{"formula": "WTa2Ge3Si3(001) surface", "sg": "C2, monoclinic", "case": "19.8 Å thick", "xc": "DFT-r2SCAN", "WF [eV]": 4.22}